Within r²SCAN + a Boltzmann size-effect model, ZrSi2-type HfSi2 ((001) top surface, current in that plane and perpendicular to [100], single crystal with fully diffuse surfaces) (remark: not checked against measurements; its bulk resistivity comes from a calculation that missed its lab check) is found to have a square-wire resistivity at 295 K (5 nm wide) of 130 μΩ cm, a square-wire resistivity at 295 K (10 nm wide) of 83.0 μΩ cm and a square-wire resistivity at 295 K (20 nm wide) of 59.0 μΩ cm.
Within PBE0-D3(BJ)//ωB97X-D3(BJ), the gas-phase dissociative electron attachment e⁻ + Ta(SiCl3)Cl4 → TaCl4⁻ + SiCl3 (remark: not checked against measurements; a ground state's spin is unsure) is found to have a thermochemical threshold energy at 0 K of 0.15 eV.
Within r²SCAN+rVV10//rev-vdW-DF2, the reaction Ni(iPr-amd)2(g) + 3/2 SiH3Cl(g) → NiSi(s) + 2 CH3CH(CH3)NC(CH3)NC(CH3)CH3(g) + 1/2 SiHCl3(g) + 3 H2(g) (iPr-amd: N,N'-diisopropylacetamidinate) (remark: this method missed its lab check, putting depositions too far uphill) is found to have an electronic reaction energy of -0.18 eV, a reaction free energy with each gas at 1 bar (200 °C) of -2.66 eV, a reaction free energy with each gas at 1 bar (300 °C) of -3.09 eV and a reaction free energy with each gas at 1 bar (400 °C) of -3.53 eV.
Within r²SCAN, Al incorporated on the Zn sublattice in ZnInGaO4 in R3m, rhombohedral (ordered model, charge +1) is found to have a displacement of Al from the lattice site of 0.02 Å.
The reaction O-H* + Mo(PhEt)2 → O-Mo(PhEt)(PhEt·H)* (Mo(PhEt)2 = bis(ethylbenzene)molybdenum) at a full inhibitor layer of (dimethylamino)trimethylsilane (bound by SiMe3(NMe2) + H* → SiC3H9* + C2H7N; 2.7 per nm²), less one molecule per cell, on amorphous Al2O3 with 7.2 OH/nm² (1.11 nm² cell) was studied in optB88-vdW//r²SCAN+rVV10 (remark: not checked against measurements; crowded by its periodic images; one patch of a glass that a learned potential made; the slab has a lower form), where its activation barrier (from the adsorbed state) equals 1.65 eV.
The reaction O-H* + Ru(tmm)(CO)3 → O-Ru(CO)3(tmm·H)* (Ru(tmm)(CO)3 = tricarbonyl(trimethylenemethane)ruthenium) at a full inhibitor layer of butyltrihydroxysilane (bound by Si(nBu)(OH)3 → SiC4H11O3* + H*; 2.8 per nm²), less one molecule per cell, on methylated amorphous SiO2 (a model of SiOCH), with 2.8 Si-CH3 and 1.4 OH per nm² (1.45 nm² cell, gas at 10 Pa) was studied in transition-state theory on r²SCAN+rVV10 (remark: not checked against measurements; a higher saddle may lie on the way; a surface atom is drawn up, over an unknown barrier; an unconfirmed saddle; one patch of a glass that a learned potential made; the slab may have a lower form; with estimated vibrations), where its Arrhenius activation energy of the reaction from the adsorbed state (250 °C) equals 1.76 eV, its log10 of the prefactor of the reaction from the adsorbed state in s⁻¹ (250 °C) equals 13.1, its log10 of the rate constant of the reaction from the adsorbed state in s⁻¹ (250 °C) equals -3.9, its log10 of the reverse rate constant in s⁻¹ (250 °C) equals 1.7 and its log10 of the forward rate per site in s⁻¹, ignoring the reverse reaction (250 °C) equals -10.5.
Within GGA-PBEsol, Y- and Ta-codoped o-Hf0.5Zr0.5O2 (Pca2₁), Y at 12.5% and Ta at 12.5% of the cation sublattice (stress-free, one quasi-random Hf12Zr12Y4Ta4O64 cell, single domain, axis 1 the long one and 3 along the polarization as counted from fluorite) (remark: not checked against measurements) is found to have an elastic constant C11 of 346 GPa, an elastic constant C22 of 371 GPa, an elastic constant C33 of 355 GPa, an elastic constant C23 of 124 GPa, an elastic constant C13 of 107 GPa and an elastic constant C12 of 139 GPa.
Within LAK on r²SCAN geometries, an O atom (bonded to 1 In and 2 Ga; 2.45 Å from the defect) at interstitial H (charge -1; as H on metal; nearest metals In at 1.7 Å, Ga at 2.5 Å, Ga at 2.6 Å, Zn at 3.2 Å and Ga at 3.3 Å) in a-InGaZnO (In:Ga:Zn = 2:2:1) (remark: such values missed their lab check; a learned potential made the glass; usually not the lowest form at this charge; includes a lasting rearrangement of the glass) is found to have a quadrupole coupling C_Q of ¹⁷O of 5.33 MHz.
the dissociative (e,2e) reaction of gas-phase COS leading to neutral CO and the S⁺ ion was studied in PBE0-D3(BJ)//ωB97X-D3(BJ) (remark: not checked against measurements), where its thermochemical threshold energy at 0 K equals 13.89 eV.
Within rev-vdW-DF2, one As atom in Ru(0001) (substitutional site, top surface layer) (remark: this method missed its lab check on pure metals) is found to have a substitution energy (As taken from gaseous AsH3 minus 3/2 H2, Ru returned to solid Ru) of -2.24 eV and a segregation energy (from the like site 4.2 Å deep, negative if this site is favored) of -2.27 eV.
Within harmonic transition-state theory on RPBE//rev-vdW-DF2, the reaction SiF4* → SiF3* + F* on Si-terminated CoSi2(111) is found to have a log10 of the forward rate constant in s⁻¹ (200 °C) of -2.0, a log10 of the forward rate constant in s⁻¹ (300 °C) of 0.5, a log10 of the forward rate constant in s⁻¹ (400 °C) of 2.2, a log10 of the backward rate constant in s⁻¹ (300 °C, per site at unit coverages) of -0.4 and a log10 of the reaction probability per collision from the gas (300 °C) of -15.4.
gaseous TeOBr (name: bromooxotellurium) was studied in ωB97X-D3(BJ), where its Hirshfeld charge on the Te atom equals 0.47 e, its Hirshfeld charge on the O atom equals -0.35 e, its Hirshfeld charge on the Br atom equals -0.12 e, its Hirshfeld spin population on the Te atom equals 0.56, its Hirshfeld spin population on the O atom equals 0.39 and its Hirshfeld spin population on the Br atom equals 0.05.
Within ωB97M-V//ωB97X-D3(BJ), the fragmentation of gaseous NbO2(OH)⁺ to NbO(OH)⁺ and a neutral O atom (remark: not checked against measurements) is found to have a dissociation energy at 0 K of 3.87 eV.
polar orthorhombic Hf0.5Zr0.5O2 (S.G. 29, Pca21), 3.12% O site vacancies, uncompensated ((001) film at 0% biaxial strain, one quasi-random Hf16Zr16O62 cell, single domain, axis 1 the long one and 3 along the polarization as counted from fluorite) was studied in r²SCAN (remark: not checked against measurements), where its piezoelectric constant e33 equals -1.66 C/m², its piezoelectric constant e31 equals -1.62 C/m², its piezoelectric constant e32 equals -1.58 C/m², its piezoelectric constant e15 equals -0.25 C/m² and its piezoelectric constant e24 equals 0.67 C/m².
A C–O defect pair (C_i–O_i) in diamond cubic Si (charge +1, spin 1/2, about Cs symmetry, nucleus: Si with 1 C at 1.81 Å and 3 Si at 2.34 to 2.39 Å, 1.81 Å from the atom with the most spin) was studied in r²SCAN on HSE06 geometries (remark: sensitive to the k-mesh; rough, as it's sensitive to the k-mesh; the isotropic part lacks core polarization), where its isotropic ²⁹Si hyperfine coupling a equals 25.5 MHz and its axial ²⁹Si hyperfine coupling b (A∥ = a + 2b) equals -1.56 MHz.
Within r²SCAN ΔSCF on r²SCAN+rVV10 geometries, a C atom (bonded to 3 H and C; one of 6 alike) of gaseous bis(tert-butylamino)silane (SiH2(NHtBu)2) (isolated molecule) is found to have a core-level C 1s binding energy (from the vacuum level, calibrated to one measured line) of 290.15 eV, a core-level C 1s binding-energy shift (relative to C bonded to 4 H in gaseous CH4) of -0.69 eV, an initial-state part of the C 1s shift (relative to C bonded to 4 H in gaseous CH4) of 0.16 eV and a final-state (screening) part of the C 1s shift (relative to C bonded to 4 H in gaseous CH4) of -0.85 eV.
layer of Br adatoms on the Si-terminated (10-12) surface of NbSi2 (1.53 nm² cell) was studied in optB88-vdW//rev-vdW-DF2 (remark: not checked against measurements; the surface itself rearranges; may be far too high, as forms that rebuild the surface were set aside), where its mean formation energy per adsorbate (10.4 per nm², against Br2(g)) equals -1.35 eV.
the gas-phase dissociative ionization e⁻ + NiPr2 → NiPr⁺ (rearranged) + iPr + 2 e⁻ (parent molecule: diisopropylaminyl radical) was studied in B2GP-PLYP-D3(BJ)//ωB97X-D3(BJ) (remark: not checked against measurements), where its thermochemical threshold energy at 0 K equals 9.39 eV.
an isolated pair of neutral Y and Xe atoms (lowest electronic state found, head-on collision, by centre-of-mass energy) was studied in scalar-relativistic Hartree-Fock (remark: not checked against measurements), where its distance of closest approach (at 1 eV) equals 2.888 Å, its distance of closest approach (at 3 eV) equals 2.451 Å, its distance of closest approach (at 10 eV) equals 2.039 Å, its distance of closest approach (at 30 eV) equals 1.682 Å, its distance of closest approach (at 100 eV) equals 1.300 Å and its distance of closest approach (at 300 eV) equals 0.982 Å.
He_i diffusion in body-centered cubic Mo (path: the lowest for long-range travel) was studied in RPBE, where its migration barrier equals 0.06 eV.
Within ωB97M-V//ωB97X-D3(BJ), gaseous CH2Br2 (name: dibromomethane) is found to have a change in the cation's energy on relaxing from the neutral's geometry (the cation is rearranged) of -0.44 eV.
The reaction HCl(g) → Cl(surface) + 1/2 H2(g) on initially unpassivated, dimerized germanium (100) in the buckled p(2×2) structure, after adsorbing 12.5 chlorine atoms per nm² (1.28 nm² cell) was studied in rev-vdW-DF2//r²SCAN+rVV10 (remark: r2SCAN+rVV10 missed its lab check on metals; a rebuilt layer, which a real surface needn't reach), where its mean reaction energy (from zero up to this coverage) equals -0.75 eV.
The reaction Mo(cht)(CO)3 → C10H7MoO3* + H* (by C-H scission; Mo(cht)(CO)3 = tricarbonyl(cycloheptatriene)molybdenum) on bare C54 TiSi2(001) surface (1.57 nm² cell) was studied in RPBE//r²SCAN+rVV10 (remark: r2SCAN+rVV10 missed its lab check on barriers; a lower path may exist; other bonds change too; the slab has a lower form), where its transition-state energy (relative to the separated reactants) equals 0.86 eV and its largest barrier from a minimum on the path itself equals 1.31 eV.
Within DD-r²SCAN, a vacancy–vacancy defect pair (v_Si–v_Si) in 4H-SiC (on the hexagonal site of Si and the hexagonal site of Si, net spin 6 μB at charge -2 and 5 μB at charge -3, in a metastable form at charge -2) (remark: the same atoms are lower as another defect; the spin is unsure; the pair isn't bound at some charges; such barriers missed their lab check, and real ones can be far lower) is found to have a classical capture barrier from the configuration-coordinate curves (electron capture at charge -2) of 1.20 eV and a Marcus capture barrier (electron capture at charge -2) of 0.88 eV.
Within r²SCAN+rVV10, Rh on W(110) in pseudomorphic registry (3 monolayers) is found to have a work function of 4.85 eV, a shortest distance from the first layer to substrate W of 2.62 Å, a Bader charge per atom of the first layer of -0.34 e, a magnitude of the top layer's Hirshfeld spin moment per atom of 1.28 μB and a top layer's d-band centre relative to the Fermi level of -1.76 eV.
Within ωB97X-D3(BJ), gaseous IrF2Cl2 (name: dichlorodifluoroiridium) is found to have a Ir-F distance (center to ligand) of 1.843 Å, a Ir-Cl distance (center to ligand) of 2.204 Å, a Cl-Ir-Cl angle of 180 degrees, a Cl-Ir-F angle of 90 degrees and a F-Ir-F angle of 180 degrees.
the aqueous cleavage of the Si-O bond of Si(OH)2-O in the ring Si(OH)2O(SiH2O)3 (a cluster model of SiO2) by OH⁻ (3 further explicit waters, etchant at 1 mol/L, associative path) was studied in B3LYP-D4/C-PCM (remark: this method missed its lab check), where its Gibbs energy rise at 25 °C (between the two points that set ωB97M-V's barrier) equals 78.9 kJ/mol.
Within GGA-PBEsol, a rutile cell of 8 TiO2 formula units in which 2 Y and 1 W occupy Ti sites (lowest arrangement found, stress-free, space group Imm2) (remark: not checked against measurements) is found to have a lowest zone-center optical phonon (24-atom cell, no LO-TO splitting) of 46 cm-1 and a highest zone-center optical phonon (24-atom cell, no LO-TO splitting) of 908 cm-1.
skutterudite LaOs4P12 (r2SCAN structure) was studied in LAK, where its ballistic conductance per area (across the (001) plane) equals 0.169 ×10¹⁵ S/m², its ballistic conductance per area (across the (110) plane) equals 0.175 ×10¹⁵ S/m² and its ballistic conductance per area (across the (111) plane) equals 0.180 ×10¹⁵ S/m².
F_i diffusion in IrAl in Pm-3m, cubic was studied in r²SCAN (remark: not checked against measurements; the real crystal is probably full of vacancies, unlike this ideal one), where its migration barrier for diffusion in three dimensions (without zero-point energy) equals 0.47 eV and its migration barrier for diffusion in three dimensions (with zero-point energy) equals 0.46 eV.
A surface Hf atom (bonded to 6 O, and to O of the adsorbate; 1.8 Å below the adsorbate-free surface's top heavy atom; one of 2 alike) beside reacted BuPO3H2 (split into C4H10O3P (on Hf) and H (on O)) on hydroxylated m-HfO2(-111) with terminal and bridging OH coverages of 2.3 and 2.3 nm⁻² (coverage 0.76 per nm²) was studied in PBEsol ΔSCF on r²SCAN+rVV10 geometries (remark: its lab check passed, but had no case like this; other products may be lower; less sure for a transition metal in a compound), where its core-level Hf 4f7/2 binding-energy shift (relative to the substrate's own line) equals 0.11 eV.
Within PBEsol + Boltzmann transport, fcc Ir in Fm-3m, cubic is found to have an electron mean free path at 295 K, as ρλ over the phonon-limited resistivity of 8.65 nm and a current-weighted electron mean free path at 295 K of 9.30 nm.